{"compound": "third transition state in the aqueous cleavage of the Si-N bond of Si(NH2)2F-NHSiH3 (a cluster model of silicon nitride) by water (helped by acetic acid)", "system": "3 further explicit waters, etchant at 1 mol/L, associative path; at this point: H transfer", "method": "B3LYP-D4/C-PCM", "distance between the central Si and the leaving N [Å]": 1.803, "imaginary-mode frequency νi (magnitude) [1/cm]": 982}